A surface Al atom (bonded to 9 Al, and to B of the adsorbate; 0.1 Å above the adsorbate-free surface's top heavy atom) beside the adsorbed product of the step BH3 → BH2* + H* on bare Al(111) (coverage 0.91 per nm²) was studied in r2SCAN+rVV10 (remark: the product may have lower forms), where its d_min(Al–Al) equals 2.73 Å, its Al-Al bond length (max) equals 2.95 Å and its bond length between surface Al and adsorbate B equals 2.15 Å.